At the PBE0@PBE level, Cd2Ca2SbAsI2 (Fmm2, no. 42) (+1.2% [001]/[100] shear strain) shows a computed band gap of 2.38 eV.

At the DFT-PBE level, CsCl-type CsI shows a computed band gap of 3.76 eV. In experiments on it, the band gap is 6.2 eV.

According to DFT (LDA), a 2D slab of NbTaS2Se2 (biaxial strain ε∥ = +0.8%) has a computed band gap of 0.00 eV.

According to DFT-HSE06, rutile SnO2 (P42/mnm, no. 136) has a computed band gap of 2.27 eV. In the lab, it shows a band gap of 3.5 eV (approximate).

According to GLLB-SC, a 2D slab of Bi2Sb4Se6Te3 has a computed band gap of 1.54 eV.

According to DFT-PBEsol, ordered Hf0.5Ti0.5Mo (P2/m, no. 10) has a computed band gap of 0.00 eV.

At the optB88-vdW level, TiMoS4 (titanium molybdenum sulfide) (P-6m2, no. 187) (at 4 gigapascals) shows a computed band gap of 0.00 eV.

At the HSE06@PBE level, ordered Mg0.5Zn0.5O (Cm, no. 8) shows a computed band gap of 3.64 eV. Measurements on Mg0.5Zn0.5O (alloy) find a band gap of 4.5 eV (film, metastable solid solution).